DFT results

| compound | space group | theory | result |
|---|---|---|---|
| K2RhO3 | P63/mcm | r²SCAN | effective hole mass along the crystallographic c axis 2.6 m_e |
| Mn<sub>3</sub>In<sub>2</sub>F<sub>8</sub> | C2/m, no. 12 | r²SCAN+U+rVV10 | hole effective mass m<sub>h</sub>* at 19° from [100] 2.4 m_e; m<sub>h</sub>* (19° from c*) 4.8 m_e; hole effective mass along the b axis 6.9 m_e |